DFT results

We ran PBEsol on the (001) surface of Fe2PdNi6 (space group C2/m) (21.4 Å film) and found that its density of states within about 0.2 eV of the Fermi level is 1.157 states/eV per atom, its spin polarisation near the Fermi level is -72.45 % and its largest spin moment on one atom is 2.857 μB.